First-principles data

1. InAlAs (In content 75%)/InGaSb (In content 31.25%) heterojunction (substrate: AlAs0.25Sb0.75(001)): HSE06 + spin-orbit coupling conduction-band edge of the second layer above that of the first layer 0.524 eV, valence-band edge of the first layer above that of the second layer -0.897 eV, calculated Eg(first layer) 0.756 eV, calculated Eg(second layer) 0.383 eV
2. BaO (100) [Fm-3m]/TbN (100) [Fm-3m]: r²SCAN+rVV10 interfacial work of separation 0.566 J/m2, shortest interfacial contact distance 2.29 Å, interfacial dipole energy -1.21 eV
3. Pt (111) [Fm-3m] contact to Al2O3 (0001) [R-3c]: r²SCAN+rVV10 with HSE06 band edges (remark: this method failed a lab check: a barrier's change between two metals on one substrate) electron barrier height 4.92 eV, hole barrier height 3.28 eV
4. Pm-3m Rb3AuO(110) on P-3m1 MgCl2(0001): r²SCAN+rVV10 interfacial work of separation 0.137 J/m2, shortest interfacial contact distance 3.34 Å, interfacial dipole energy -0.613 eV
5. La2BiO2 (103) [I4/mmm] contact to Si (110) [Fd-3m], lattice match 4: r²SCAN+rVV10 with HSE06 band edges (remark: this method failed a lab check: a barrier's change between two metals on one substrate) electron barrier height 0.590 eV, hole barrier height 0.526 eV
6. V(110) on LiTaO3(11−20) (lithium niobate structure): r²SCAN+rVV10 interlayer distance at the interface 1.28 Å
7. Nb2O5 (100) [C2/c]/GdAlO3 (001) [Pnma]: r²SCAN+rVV10 interfacial work of separation 1.28 J/m2, shortest interfacial contact distance 1.99 Å, interfacial dipole energy 0.854 eV
8. Pt (111) [Fm-3m]/C (111) [Fd-3m], lattice match 2: r²SCAN+rVV10 shortest interfacial contact distance 2.09 Å
9. TiO2 (100) [P42/mnm] grown on ScVO4 (110) [I41/amd], lattice match 2: r²SCAN+rVV10 with HSE06 band edges valence-band edge of the film above that of the substrate 0.652 eV, conduction-band edge of the film above that of the substrate -0.113 eV
10. tetragonal Ca2Mg2Hf3ZrO12 in P41: r2SCAN enthalpy of formation -3.51 eV atom⁻¹
11. Ru (0001) [P63/mmc]/SnO2 (110) [P42/mnm]: r²SCAN+rVV10 (remark: this method failed a lab check: work of separation) interfacial work of separation 2.16 J/m2
12. film of ZrSi2 on Si (110), with segregated Te: r2SCAN interface energy E_int 1.27 J/m2
13. R-3m CaCN2(01-12) on F-43m ZnSe(100): r²SCAN+rVV10 with HSE06 band edges valence-band edge of the film above that of the substrate -1.09 eV, conduction-band edge of the film above that of the substrate 1.42 eV
14. FeNi3 (100) [Pm-3m]/SrO (100) [Fm-3m]: r²SCAN+rVV10 (remark: this method failed a lab check: work of separation) interfacial work of separation 1.58 J/m2
15. film of Lu on AlSb (110): r2SCAN interface energy E_int -1.40 J/m2
16. monoclinic PbHg4CdZn3Sn3O16 in P2: r2SCAN enthalpy of formation -1.22 eV atom⁻¹